When a Si atom (bonded to 3 Si at 2.37 to 2.43 Å; 3.6 Å from the defect's centre; 9.3 Å into the Si from the other interface) at a Si vacancy (charge -2; 9.3 Å into the Si from the interface) in a stack of Si3N4 on Si(001) is calculated with PBEsol ΔSCF on HSE06 geometries (remark: atoms' shifts narrowly missed their lab check; one small model of the interface; the frozen core made Si's shifts 12% too large in test molecules; not converged with the cell's size), the Si 2p chemical shift relative to the same atom in the absence of the defect is -0.93 eV and the Si 2p chemical shift due to initial-state effects, relative to the same atom in the defect-free system is -0.72 eV.

When a Si atom (bonded to 4 O at 1.58 to 1.77 Å; 2.4 Å from the defect's centre; 5.3 Å into the amorphous SiO2 from the other interface) at interstitial H (charge +1; 5.7 Å into the amorphous SiO2 from the interface) in a stack of a-HfO<sub>2</sub>/a-SiO<sub>2</sub> stack is calculated with PBEsol ΔSCF on HSE06 geometries (remark: atoms' shifts narrowly missed their lab check; one small model of the interface; the frozen core made Si's shifts 12% too large in test molecules), the Si 2p chemical shift relative to the same atom in the absence of the defect is 1.57 eV, the Si 2p chemical shift due to initial-state effects, relative to the same atom in the defect-free system is 1.59 eV and the core-hole screening contribution to the Si 2p shift with respect to the same atom in the absence of the defect is -0.02 eV.

When a Si atom (bonded to 3 O at 1.61 to 1.63 Å and 1 Si at 2.48 Å; 1.2 Å from the defect's centre; 2.1 Å into the amorphous SiO2 from the interface) at an O vacancy (charge 0; 1.0 Å into the amorphous SiO2 from the interface) in a stack of SiO<sub>2</sub>/Si(111) interface is calculated with HSE06 ΔSCF (remark: atoms' shifts narrowly missed their lab check; one small model of the interface; the frozen core made Si's shifts 12% too large in test molecules), the Si 2p chemical shift relative to the same atom in the absence of the defect is -0.71 eV.

We ran PBEsol ΔSCF on HSE06 geometries on a Si atom (bonded to 3 N at 1.76 to 1.85 Å and 1 Si at 2.58 Å; 1.7 Å from the defect's centre; 4.5 Å into the amorphous Si3N4 from the interface at the Ga face (0001) of GaN) at an N vacancy (charge -1; 3.4 Å into the amorphous Si3N4 from the interface at the Ga face (0001) of GaN) in a stack of Si3N4 on the polar faces of GaN (remark: atoms' shifts narrowly missed their lab check; one small model of the interface; the frozen core made Si's shifts 12% too large in test molecules) and found that its Si 2p binding energy shift relative to the average inside the defect-free amorphous Si<sub>3</sub>N<sub>4</sub> is -1.71 eV, its silicon 2p chemical shift excluding final-state screening, referred to the average photoemission line inside the amorphous Si<sub>3</sub>N<sub>4</sub> film without the defect is -1.18 eV and its final-state relaxation component of the silicon 2p photoemission shift from the average line inside the amorphous Si<sub>3</sub>N<sub>4</sub> before the defect is introduced is -0.53 eV.

When a Si atom (bonded to 1 H at 1.47 Å and 3 O at 1.62 to 1.63 Å; bonded to the added H; 2.6 Å into the amorphous SiO2 from the interface) at interstitial H (charge -1; 3.8 Å into the amorphous SiO2 from the interface) in a stack of a-Al<sub>2</sub>O<sub>3</sub>/a-SiO<sub>2</sub> stack is calculated with HSE06 ΔSCF (remark: atoms' shifts narrowly missed their lab check; one small model of the interface; atoms move off their sites; the frozen core made Si's shifts 12% too large in test molecules), the Si 2p binding energy shift relative to the average inside the defect-free amorphous SiO<sub>2</sub> is -1.30 eV.

We ran HSE06 ΔSCF on a Si atom (bonded to 3 O at 1.61 to 1.65 Å and 1 S at 2.13 Å; bonded to the added S; 0.2 Å into the amorphous SiO2 from the interface) at an O vacancy with added S (charge 0; 0.7 Å into the amorphous InGaZnO4 from the interface) in a stack of amorphous SiO2 on amorphous InGaZnO4 (remark: atoms' shifts narrowly missed their lab check; one small model of the interface; the frozen core made Si's shifts 12% too large in test molecules) and found that its Si 2p chemical shift relative to the same atom in the absence of the defect is -0.14 eV.

We ran r2SCAN ΔSCF on HSE06 geometries on a Si atom (bonded to 4 N at 1.69 to 1.94 Å; 2.7 Å from the defect's centre; 6.4 Å into the amorphous Si3N4 from the other interface) at an N vacancy (charge +1; 6.2 Å into the amorphous Si3N4 from the interface) in a stack of SiO<sub>2</sub> over Si<sub>3</sub>N<sub>4</sub> (remark: atoms' shifts narrowly missed their lab check; one small model of the interface; the frozen core made Si's shifts 12% too large in test molecules) and found that its Si 2p chemical shift relative to the same atom in the absence of the defect is 0.83 eV.

We ran r2SCAN ΔSCF on HSE06 geometries on a Si atom (bonded to 4 C at 1.85 to 1.93 Å; 1.8 Å from the defect's centre; 1.4 Å into the 4H-SiC from the interface at the C face (000-1) of 4H-SiC) at a C dangling bond (backed by three Si) (charge 0; spin moment 1 μB; 1.0 Å into the 4H-SiC from the interface at the C face (000-1) of 4H-SiC) in a stack of nitrogen-containing SiO<sub>2</sub> on the ±(0001) surfaces of 4H-SiC (remark: atoms' shifts narrowly missed their lab check; one small model of the interface; the mean of any spin-split line; the frozen core made Si's shifts 12% too large in test molecules) and found that its Si 2p chemical shift relative to the same atom in the absence of the defect is -0.06 eV.

When a Si atom (bonded to 3 O at 1.60 to 1.72 Å and 1 N at 1.73 Å; 1.5 Å from the defect's centre; 1.0 Å into the amorphous SiO2 from the interface at the N face (000-1) of GaN) at an O vacancy (charge +2; 1.7 Å into the amorphous SiO2 from the interface at the N face (000-1) of GaN) in a stack of GaN with SiO<sub>2</sub> films on its polar faces is calculated with HSE06 ΔSCF (remark: atoms' shifts narrowly missed their lab check; one small model of the interface; atoms move off their sites; the frozen core made Si's shifts 12% too large in test molecules), the Si 2p chemical shift relative to the same atom in the absence of the defect is 2.21 eV.

When a Mg–vacancy defect pair (Mg<sub>Si</sub>–V<sub>C</sub>) in 4H-carborundum (#186) (4H polytype, charge -2, on the C site with 4 Si at 1.88 to 1.90 Å and the Si site with 4 C at 1.88 to 1.89 Å, atom: Si with 3 C at 1.90 to 1.93 Å, 1.9 Å from the defect) is calculated with HSE06 ΔSCF on r2SCAN geometries (remark: such values missed their lab check; the frozen core may make Si's shifts 10 to 20% too large), the Si 2p BE shift referenced to the same crystallographic site in the pristine host is -2.05 eV and the Si 2p BE shift referenced to the mean over Si sites in the pristine host is -2.03 eV.

When a Si atom (bonded to 4 N at 1.66 to 1.86 Å; 3.1 Å from the defect's centre; 3.2 Å into the amorphous Si3N4 from the interface at the metal face (0001) of Al0.25Ga0.75N) at an N vacancy (charge +3; 5.3 Å into the amorphous Si3N4 from the interface at the N face (000-1) of Al0.25Ga0.75N) in a stack of Al<sub>0.25</sub>Ga<sub>0.75</sub>N with Si<sub>3</sub>N<sub>4</sub> films on its polar faces is calculated with r2SCAN ΔSCF on HSE06 geometries (remark: atoms' shifts narrowly missed their lab check; one small model of the interface; includes a wider rearrangement of the stack; atoms move off their sites; the frozen core made Si's shifts 12% too large in test molecules), the Si 2p chemical shift relative to the same atom in the absence of the defect is 1.29 eV.

We ran r2SCAN ΔSCF on HSE06 geometries on a Si atom (bonded to 1 O at 1.66 Å, 2 Ge at 2.35 to 2.36 Å and 1 Si at 2.42 Å; bonded to the added O; 0.7 Å into the Si0.75Ge0.25 from the Si0.75Ge0.25/SiO2 interface at the channel's lower face) at a Si dangling bond (backed by two Ge and one Si) with added OH (charge 0; 0.3 Å into the amorphous SiO2 from the Si0.75Ge0.25/SiO2 interface at the channel's lower face) in a stack of Si<sub>0.75</sub>Ge<sub>0.25</sub>(001) channel strained to Si with HfO<sub>2</sub>/SiO<sub>2</sub> as gate dielectric (remark: atoms' shifts narrowly missed their lab check; one small model of the interface; the alloy is an ordered stand-in; the frozen core made Si's shifts 12% too large in test molecules) and found that its Si 2p chemical shift relative to the same atom in the absence of the defect is 0.79 eV.

We ran PBEsol ΔSCF on HSE06 geometries on a Si atom (bonded to 4 O at 1.61 to 1.64 Å; bonded to the added O; 2.6 Å into the amorphous SiO2 from the Si/SiO2 interface at the channel's upper face) at interstitial O (charge 0; 1.4 Å into the amorphous SiO2 from the Si/SiO2 interface at the channel's upper face) in a stack of HfO2/SiO2 on Si(001) (remark: atoms' shifts narrowly missed their lab check; one small model of the interface; atoms move off their sites; the frozen core made Si's shifts 12% too large in test molecules; includes this model's interface dipole) and found that its Si 2p BE shift (zero at the mean line inside defect-free Si) is 3.71 eV, its Si 2p ΔBE (initial-state part, ref. mean BE inside the Si without the defect) is 1.66 eV and its Si 2p final-state shift, referenced to the mean peak position in the interior of the pristine Si is 2.05 eV.

When a Si atom (bonded to 3 Si at 2.34 to 2.35 Å and 1 Ge at 2.41 Å; 2.4 Å from the defect's centre; 7.5 Å into the Si0.75Ge0.25 from the interface) at interstitial H (charge -1; 8.7 Å into the Si0.75Ge0.25 from the interface) in a stack of SiO2 on Si0.75Ge0.25(001) strained to Si is calculated with r2SCAN ΔSCF on HSE06 geometries (remark: atoms' shifts narrowly missed their lab check; one small model of the interface; the alloy is an ordered stand-in; the frozen core made Si's shifts 12% too large in test molecules), the Si 2p XPS peak shift towards higher binding energy from the mean peak position inside defect-free Si<sub>0.75</sub>Ge<sub>0.25</sub> is -0.40 eV.

When a Si atom (bonded to 3 Si at 2.35 to 2.42 Å; 3.5 Å from the defect's centre; 3.4 Å into the Si from the interface) at a Si vacancy (charge -2; 3.4 Å into the Si from the interface) in a stack of coherent epitaxial Si<sub>0.5</sub>Ge<sub>0.5</sub> film on Si(001) is calculated with PBEsol ΔSCF on HSE06 geometries (remark: atoms' shifts narrowly missed their lab check; one small model of the interface; the frozen core made Si's shifts 12% too large in test molecules; includes this model's interface dipole), the Si 2p XPS peak shift towards higher binding energy from the mean peak position inside defect-free Si<sub>0.5</sub>Ge<sub>0.5</sub> is -0.76 eV, the Si 2p initial-state shift with respect to the average binding energy in the interior of the Si<sub>0.5</sub>Ge<sub>0.5</sub> without the defect is -0.63 eV and the core-hole relaxation part of the Si 2p chemical shift with respect to the mean line inside the defect-free Si<sub>0.5</sub>Ge<sub>0.5</sub> is -0.13 eV.

When a Si–vacancy defect pair (Si<sub>B</sub>–V<sub>N</sub>) in h-boron nitride (at the measured lattice, charge +2, atom: Si with 3 N at 1.69 to 1.97 Å, part of the defect) is calculated with HSE06 ΔSCF on r2SCAN geometries (remark: such values missed their lab check; the frozen core may make Si's shifts 10 to 20% too large), the Si 2p binding energy minus that of silicon substituting for boron in charge state +1 is 1.18 eV.

When a Pt–Te defect pair (Pt<sub>Si</sub>–Te<sub>Si</sub>) in elemental silicon (charge 0, atom: Si with 1 Pt at 2.31 Å and 3 Si at 2.32 to 2.33 Å, 2.3 Å from the defect) is calculated with HSE06 ΔSCF on r2SCAN geometries (remark: such values missed their lab check; the ground state's spin is unsure; one k-point can split like atoms by about 0.3 eV; the frozen core may make Si's shifts 10 to 20% too large), the Si 2p XPS chemical shift relative to the defect-free host is -0.79 eV.

When a Si atom (bonded to 1 O at 1.59 Å and 3 Si at 2.35 to 2.36 Å; bonded to the added O; 0.9 Å into the Si from the interface) at a Si dangling bond (backed by three Si, a model of the Pb1 centre) with added O (charge -1; 0.2 Å into the Si from the interface) in a stack of Si4O5N2 on Si(001) is calculated with PBEsol ΔSCF on HSE06 geometries (remark: atoms' shifts narrowly missed their lab check; one small model of the interface; the frozen core made Si's shifts 12% too large in test molecules), the Si 2p BE shift (zero at the mean line inside defect-free Si) is 0.00 eV, the Si 2p ΔBE (initial-state part, ref. mean BE inside the Si without the defect) is -0.48 eV and the Si 2p final-state shift, referenced to the mean peak position in the interior of the pristine Si is 0.48 eV.

We ran r2SCAN ΔSCF on a Si–Te defect pair (Si<sub>As</sub>–Te<sub>As</sub>) in gallium(III) arsenide (charge 0, atom: Si with 4 Ga at 2.36 to 2.38 Å, part of the defect) (remark: such values missed their lab check; one k-point can split like atoms by about 0.3 eV; the frozen core may make Si's shifts 10 to 20% too large) and found that its Si 2p binding energy minus that of silicon substituting for gallium in charge state +1 is -2.72 eV, its initial-state component of the Si 2p XPS chemical shift, referenced to silicon substituting for gallium in the +1 charge state is -2.67 eV and its final-state contribution to the Si 2p core-level shift relative to Si on the Ga site in charge state +1 is -0.05 eV.

We ran HSE06 ΔSCF on r2SCAN geometries on an O–Si defect pair (O<sub>P</sub>–Si<sub>Ga</sub>) in gallium(III) phosphide (charge 0, atom: Si with 1 O at 1.62 Å and 3 P at 2.26 to 2.37 Å, part of the defect) (remark: such values missed their lab check; one k-point can split like atoms by about 0.3 eV; the frozen core may make Si's shifts 10 to 20% too large) and found that its Si 2p binding energy minus that of silicon substituting for gallium in charge state +1 is -0.13 eV.

When C on As's site next to Si on B's site in cubic BAs (F-43m) (charge 0, atom: Si with 1 C at 1.89 Å and 3 As at 2.33 Å, part of the defect) is calculated with PBEsol ΔSCF on r2SCAN geometries (remark: such values missed their lab check; one k-point can split like atoms by about 0.3 eV; the frozen core may make Si's shifts 10 to 20% too large), the Si 2p binding energy minus that of silicon substituting for boron in charge state +1 is -0.25 eV.

When a Si atom (bonded to 1 H at 1.44 Å and 3 O at 1.60 to 1.64 Å; bonded to the added H; 3.0 Å into the amorphous SiO2 from the interface) at interstitial H (charge -1; 2.5 Å into the amorphous SiO2 from the interface) in a stack of a-ZrO<sub>2</sub>/a-SiO<sub>2</sub> stack is calculated with HSE06 ΔSCF (remark: atoms' shifts narrowly missed their lab check; one small model of the interface; the frozen core made Si's shifts 12% too large in test molecules; not converged with the cell's size), the Si 2p chemical shift relative to the same atom in the absence of the defect is -0.92 eV.

When a Si atom (bonded to 1 F at 1.61 Å, 2 Si at 2.37 to 2.44 Å and 1 Ge at 2.41 Å; bonded to the added F; 0.5 Å into the Si0.5Ge0.5 from the Si0.5Ge0.5/SiO2 interface at the channel's upper face) at a Si dangling bond (backed by two Si and one Ge) with added F (charge 0; 0.2 Å into the amorphous SiO2 from the Si0.5Ge0.5/SiO2 interface at the channel's upper face) in a stack of HfO2/SiO2 on Si0.5Ge0.5(001) strained to Si is calculated with PBEsol ΔSCF on HSE06 geometries (remark: atoms' shifts narrowly missed their lab check; one small model of the interface; the alloy is an ordered stand-in; the frozen core made Si's shifts 12% too large in test molecules), the Si 2p XPS peak shift towards higher binding energy from the mean peak position inside defect-free Si<sub>0.5</sub>Ge<sub>0.5</sub> is 1.03 eV, the Si 2p initial-state shift with respect to the average binding energy in the interior of the Si<sub>0.5</sub>Ge<sub>0.5</sub> without the defect is 0.69 eV and the core-hole relaxation part of the Si 2p chemical shift with respect to the mean line inside the defect-free Si<sub>0.5</sub>Ge<sub>0.5</sub> is 0.34 eV.

When a Si atom (bonded to 3 N at 1.67 to 1.74 Å and 1 O at 1.87 Å; 1.9 Å from the defect's centre; 2.1 Å into the amorphous Si2N2O from the interface) at an N vacancy (charge +1; 2.7 Å into the amorphous Si2N2O from the interface) in a stack of Si<sub>2</sub>N<sub>2</sub>O/Si(001) interface is calculated with r2SCAN ΔSCF on HSE06 geometries (remark: atoms' shifts narrowly missed their lab check; one small model of the interface; atoms move off their sites; the frozen core made Si's shifts 12% too large in test molecules), the Si 2p chemical shift relative to the same atom in the absence of the defect is 1.25 eV.

When a Ge–Si defect pair (Ge<sub>Al</sub>–Si<sub>Al</sub>) in aluminium nitride (charge -2, atom: Si with 4 N at 1.65 to 1.81 Å, part of the defect) is calculated with PBEsol ΔSCF on r2SCAN geometries (remark: such values missed their lab check; the frozen core may make Si's shifts 10 to 20% too large), the Si 2p binding energy minus that of silicon substituting for aluminum in charge state +1 is -1.87 eV.

We ran HSE06 ΔSCF on r2SCAN geometries on a Si–Zn defect pair (Si<sub>Ga</sub>–Zn<sub>Ga</sub>) in gallium(III) nitride (charge 0, atom: Si with 4 N at 1.74 to 1.79 Å, part of the defect) (remark: such values missed their lab check; the frozen core may make Si's shifts 10 to 20% too large) and found that its Si 2p binding energy minus that of silicon substituting for gallium in charge state +1 is -0.52 eV.

We ran PBEsol ΔSCF on HSE06 geometries on a Si atom (bonded to 4 Si at 2.35 to 2.36 Å; 5.8 Å from the defect's centre; 7.2 Å into the Si from the interface) at interstitial H (charge -1; 7.4 Å into the Si from the interface) in a stack of Al<sub>2</sub>O<sub>3</sub>/Si(001) interface (remark: atoms' shifts narrowly missed their lab check; one small model of the interface; the frozen core made Si's shifts 12% too large in test molecules) and found that its Si 2p chemical shift relative to the same atom in the absence of the defect is -0.22 eV, its Si 2p chemical shift due to initial-state effects, relative to the same atom in the defect-free system is -0.22 eV and its core-hole screening contribution to the Si 2p shift with respect to the same atom in the absence of the defect is 0.00 eV.

When Si on Hf's site next to Ta on Hf's site in monoclinic HfO2 (P21/c) (charge -1, atom: Si with 3 O at 1.75 to 1.81 Å, part of the defect) is calculated with r2SCAN ΔSCF (remark: such values missed their lab check; the frozen core may make Si's shifts 10 to 20% too large), the Si 2p binding energy minus that of silicon substituting for hafnium in charge state 0 is -3.26 eV, the initial-state component of the Si 2p XPS chemical shift, referenced to silicon substituting for hafnium in the 0 charge state is -2.77 eV and the final-state contribution to the Si 2p core-level shift relative to Si on the Hf site in charge state 0 is -0.49 eV.

We ran r2SCAN ΔSCF on HSE06 geometries on a Si atom (bonded to 1 O at 1.65 Å and 3 Si at 2.37 to 2.49 Å; 1.3 Å from the defect's centre; 0.4 Å into the Si from the Si/SiO2 interface at the channel's upper face) at an O vacancy (charge 0; 0.1 Å into the amorphous SiO2 from the Si/SiO2 interface at the channel's upper face) in a stack of Hf0.5Zr0.5O2/SiO2 on Si(001) (remark: atoms' shifts narrowly missed their lab check; one small model of the interface; the frozen core made Si's shifts 12% too large in test molecules) and found that its Si 2p BE shift (zero at the mean line inside defect-free Si) is 1.19 eV.

When Si on Al's site next to a vacancy of As in zinc-blende AlAs (F-43m) (charge 0, atom: Si with 3 As at 2.46 Å, part of the defect) is calculated with r2SCAN ΔSCF (remark: such values missed their lab check; one k-point can split like atoms by about 0.3 eV; the frozen core may make Si's shifts 10 to 20% too large; less sure, as charge may have moved towards the hole), the Si 2p binding energy minus that of silicon substituting for aluminum in charge state +1 is -1.65 eV and the final-state contribution to the Si 2p core-level shift relative to Si on the Al site in charge state +1 is 0.06 eV.